First-principles data

Formula, Symmetry, Case, Functional, Result
pristine (-111) facet of m-ZrO2, -, "surface Zr atom (bonded to 6 O, and to N of the adsorbate; 1.1 Å below the adsorbate-free surface's top heavy atom) beside intact adsorbed aniline, coverage 0.75 per nm²", r²SCAN on r²SCAN+rVV10 geometries, "Bader charge on Zr in the ground state 2.64 e; Q_Bader of Zr (final state, incl. core-hole charge) 2.66 e"
ordered Hf0.5Zr0.5O2, Pc, "H in an interstitial position, polar orthorhombic phase, Hf and Zr in alternate (001) planes, charge -1, atom: Zr with 1 H at 1.95 Å and 7 O at 2.07 to 2.29 Å, 1.9 Å from the defect", r2SCAN, ground-state Bader charge of Zr 2.59 e; change in Zr Bader charge relative to the perfect crystal -0.08 e